First-principles data

crystal	space group	system	theory	remark	result	expt.
Co2O3(111) surface	Pbcn	spin-restricted	r2SCAN	-	surface energy per unit area 2.44 J m⁻²	-
HgSi2O5	P21/c	-	r2SCAN	-	cell volume per atom 15.9 Å3/atom	-
AlCrV2O8	P-1	-	HSE06, on the structure from r²SCAN+U	-	optical permittivity ε_opt 4.98	-
B2O3	I213	-	r2SCAN	-	calculated density 0.53 g/cm^3; energy relative to competing phases 38 meV per atom; cohesive energy per atom 6.69 eV atom⁻¹	B2O3 (amorphous): density 1850 kg/m³, or 1.85 g/cm³; B2O3 (phase not stated): cohesive energy 754.43 kcal/mol (single crystal, atomization enthalpy at 298.15 K)
VW4(10-10) surface	R-3m	-	r2SCAN	-	work function φ 4.21 eV	-
TiO2	Pbcn	-	r²SCAN with independent particles and HSE06's gap, at 589 nm	-	birefringence at 589 nm (if below the direct band gap) 0.103; sub-direct-gap refractive index n(589 nm) 2.55	-
YbZrSb	P4/nmm	-	r2SCAN	-	cell volume per atom 26.0 Å3/atom	-
ordered Ga0.25Al0.75N(331) surface	P-43m	-	r2SCAN	may be polar	surface energy per unit area 3.02 J m⁻²	-
CaWO4(010) surface	Cmcm	-	r2SCAN	-	surface energy per unit area 0.31 J m⁻²	-
Cr2AlSi3(110) surface	P4mm	-	r2SCAN	-	surface energy per unit area 1.56 J m⁻²	-
Ti2Ta2O9	Pmmn	(110) surface	r2SCAN	-	ionization potential 7.41 eV	-
AlTiB2O6	C2/c	-	r²SCAN+U	-	cell volume per atom 8.0 Å3/atom	-